Compound; Case; Method; Ir-C distance (bond that the reaction breaks) [Å]; Ir-C Mayer bond order (bond that the reaction breaks); H-Br distance (bond that the reaction breaks) [Å]; H-Br Mayer bond order (bond that the reaction breaks); Ir-Br distance (bond that the reaction forms) [Å]; Ir-Br Mayer bond order (bond that the reaction forms)
product complex of the gas-phase protolysis Ir(MeCp)(chd) + HBr → Ir(chd)Br + MeCpH; "singlet; MeCpH: 1-methylcyclopentadiene, chd: 1,3-cyclohexadiene"; ωB97X-D3(BJ); 2.14; 2.19; 2.63; 0.00; 2.51; 0.72